Task: estimate the r2SCAN result for interstitial H in amorphous In-Ga-Mg oxide (In:Ga:Mg = 1:1:1) (154-atom sample no. 5) (remark: a learned potential made the glass; not checked against measurements).
Answer: average relative energy across all O sites, with the most stable configuration found as zero, charge +1 1.35 eV and std. dev. of E over all O sites, charge state +1 0.47 eV